* BaMgBiF in P4/nmm, Ag substituting for Mg, 1 in 8: DFT (LDA) (remark: doubtful) net spin magnetic moment per cell 0.006 μ_B, maximum spin magnetic moment on a single atom 0.001 μ_B
* RbMnI₃ in P6₃/mmc, manganese-site aluminum (Al_Mn), 1-in-6 replacement: DFT-PBEsol net spin magnetic moment per cell 4.002 μ_B, maximum spin magnetic moment on a single atom 4.248 μ_B
* L10 PtMn, platinum-site aluminum (Al_Pt), 1-in-16 replacement: DFT-PBEsol net spin magnetic moment per cell 0.000 μ_B
* SnGeO₃ in P2₁/c, germanium-site aluminum (Al_Ge), 1-in-8 replacement: rVV10 (remark: doubtful: the moment doesn't fit the electron count, so bands are partly filled on this k-mesh) net spin magnetic moment per cell 0.667 μ_B, maximum spin magnetic moment on a single atom 0.069 μ_B
* NpOSe in P4/nmm, selenium-site antimony (Sb_Se), 1-in-8 replacement: SOGGA net spin magnetic moment per cell 23.58 μ_B, maximum spin magnetic moment on a single atom 3.223 μ_B
* Mg2GaAl3O8 in R3m, neutral Mg vacancy (6-fold site), 56-atom cell: r2SCAN+rVV10 net spin magnetic moment per cell 2 μ_B, maximum spin magnetic moment on a single atom 0.467 μ_B
* InGaBAs3 in P1, Fe substituting for Ga (site 2 of 2), 1 in 4: DFT-PBEsol net spin magnetic moment per cell 2.908 μ_B, maximum spin magnetic moment on a single atom 2.303 μ_B
* Cs₂NaTlF₆ in Fm3̄m, neutral sodium vacancy (V_Na), supercell of 40 atoms: DFT-PBEsol net spin magnetic moment per cell 1 μ_B, maximum spin magnetic moment on a single atom 0.092 μ_B
* LaY₄LuO₉ in Cm, oxygen-site nitrogen (N_O) (next to 2 La and 3 Y), 1-in-27 replacement: r2SCAN+rVV10 net spin magnetic moment per cell 1 μ_B, maximum spin magnetic moment on a single atom 0.777 μ_B
* ZrW2O8 in Pmn21, Ta substituting for Zr, 1 in 4: HLE16 net spin magnetic moment per cell 0.999 μ_B, maximum spin magnetic moment on a single atom 0.527 μ_B
* GeSb₂Te₄ in R3m, antimony-site palladium (Pd_Sb) (site 2 of 2), 1-in-8 replacement: MN15 (remark: doubtful: the moment doesn't fit the electron count, so bands are partly filled on this k-mesh) net spin magnetic moment per cell 1.5 μ_B, maximum spin magnetic moment on a single atom 0.545 μ_B
* wolframite-type NiMoO4 in P2/c, Nb substituting for Mo, 1 in 4: AM05 net spin magnetic moment per cell 7.061 μ_B, maximum spin magnetic moment on a single atom 1.388 μ_B
* beta-CaB₂H₈ in P4₂/m, neutral hydrogen vacancy (V_H) (site 3 of 3), supercell of 44 atoms: WC net spin magnetic moment per cell 1 μ_B, maximum spin magnetic moment on a single atom 0.492 μ_B
* AgCuHgGeS₄ in I4̄, copper-site platinum (Pt_Cu), 1-in-4 replacement: DFT (r2SCAN) (remark: doubtful) net spin magnetic moment per cell 0.266 μ_B, maximum spin magnetic moment on a single atom 0.107 μ_B
* BaCdP₂O₇ in P1̄, barium-site cesium (Cs_Ba), 1-in-4 replacement: PBEsol+D3(BJ) net spin magnetic moment per cell 1 μ_B, maximum spin magnetic moment on a single atom 0.210 μ_B
* LiBH4 in Ama2, neutral Cu interstitial, 48-atom cell: DFT (LDA) (remark: doubtful) net spin magnetic moment per cell 0.924 μ_B
* AlBN₂ in P4̄m2, neutral nitrogen vacancy (V_N) (next to 4 B), supercell of 32 atoms: DFT (r2SCAN) (remark: doubtful: the moment doesn't fit the electron count, so bands are partly filled on this k-mesh) net spin magnetic moment per cell 0.593 μ_B, maximum spin magnetic moment on a single atom 0.070 μ_B
* Cs₂HfBrI₅ in I4mm, neutral antisite iodine on the hafnium sublattice (I_Hf), supercell of 36 atoms: DFT-PBEsol net spin magnetic moment per cell 1 μ_B, maximum spin magnetic moment on a single atom 0.288 μ_B
* ordered CdS₀.₂Te₀.₈ in Cm, neutral interstitial copper atom (Cuᵢ), supercell of 30 atoms: DFT-PBEsol (remark: doubtful: the moment doesn't fit the electron count, so bands are partly filled on this k-mesh) net spin magnetic moment per cell 0.631 μ_B, maximum spin magnetic moment on a single atom 0.043 μ_B
* brownmillerite-type Ca₂Al₂O₅, calcium-site palladium (Pd_Ca), dopant: Pd, 6.25%: MVS net spin magnetic moment per cell 2.044 μ_B, maximum spin magnetic moment on a single atom 1.454 μ_B
* bixbyite Y₂O₃, oxygen-site phosphorus (P_O), 1-in-24 replacement: DFT-PBEsol net spin magnetic moment per cell 1 μ_B, maximum spin magnetic moment on a single atom 0.302 μ_B
* 2H-ScCuO2 in P63/mmc, Nb substituting for Sc, 1 in 8: AK13 net spin magnetic moment per cell 2.001 μ_B, maximum spin magnetic moment on a single atom 1.592 μ_B
* Cs₄Fe₂O₅ in C2/c, iron-site germanium (Ge_Fe), 1-in-8 replacement: LDA+U (remark: not the ground state) net spin magnetic moment per cell 34 μ_B, maximum spin magnetic moment on a single atom 4.062 μ_B
* Rb₂NaAsF₆ in Fm3̄m, neutral sodium vacancy (V_Na), supercell of 40 atoms: DFT-PBEsol net spin magnetic moment per cell 1 μ_B, maximum spin magnetic moment on a single atom 0.070 μ_B
* FrLiWO₄ in I4̄, neutral interstitial oxygen (Oᵢ), supercell of 28 atoms: DFT-PBEsol (remark: doubtful: the cell isn't fully relaxed) net spin magnetic moment per cell 1.999 μ_B, maximum spin magnetic moment on a single atom 1.384 μ_B
* B₅P₂As₂Sb in R3m, neutral arsenic vacancy (V_As) (site 1 of 2), supercell of 30 atoms: DFT-PBEsol (remark: doubtful: the moment doesn't fit the electron count, so bands are partly filled on this k-mesh) net spin magnetic moment per cell 0.847 μ_B, maximum spin magnetic moment on a single atom 0.080 μ_B
* ordered Zr₀.₇₅Ti₀.₂₅O₂ in Cmmm, zirconium-site bismuth (Bi_Zr) (site 1 of 2), 1-in-6 replacement: hybrid DFT (HSE06) (remark: doubtful) net spin magnetic moment per cell 0.000 μ_B, maximum spin magnetic moment on a single atom 0.000 μ_B
* Mg₃Zn₄O₇ in C2, oxygen-site nitrogen (N_O) (site 3 of 4), 1-in-14 replacement: DFT-PBEsol net spin magnetic moment per cell 1 μ_B, maximum spin magnetic moment on a single atom 0.516 μ_B
* Sc₂In₃Ga₃N₈ in Cm, neutral gallium vacancy (V_Ga) (site 1 of 3), supercell of 32 atoms: DFT-PBEsol (remark: doubtful: the cell, or its vacuum, may be too small for this result) net spin magnetic moment per cell 1 μ_B, maximum spin magnetic moment on a single atom 0.224 μ_B
* SrNi₂ZnF₈ in Cmmm, fluorine-site oxygen (O_F) (next to 2 Ni and 1 Zn), 1-in-32 replacement: DFT-PBEsol net spin magnetic moment per cell 17 μ_B, maximum spin magnetic moment on a single atom 1.775 μ_B
* WMo2Se2Te4 in P-6m2, neutral H interstitial, 36-atom cell: r2SCAN+rVV10 (remark: doubtful) net spin magnetic moment per cell 0.252 μ_B, maximum spin magnetic moment on a single atom 0.130 μ_B
* MgV₄O₁₀ in P1̄, neutral vanadium vacancy (Vac_V) (4-fold site), supercell of 30 atoms: DFT (r2SCAN) net spin magnetic moment per cell 1 μ_B, maximum spin magnetic moment on a single atom 0.664 μ_B